Computed values

[r²SCAN] Ti6AsPO (space group Cm): avg. distance from As to its 8 NNs = 2.593 Å, avg. distance from P to its 8 NNs = 2.521 Å
[HSE06] Ba2Ca2Cd2AsPBi2 (space group Cm): avg. distance from As to its 8 NNs = 3.125 Å, avg. distance from P to its 8 NNs = 3.090 Å